Calculated properties

Task: estimate the r2SCAN result for LaY4Se5 [C2/m].
Answer: visible light transmission (VLT) through a 10 nm film 75 %, width of the hyperbolic region 0.00 eV and average imaginary part of the interband relative permittivity (800–2500 nm) 7.2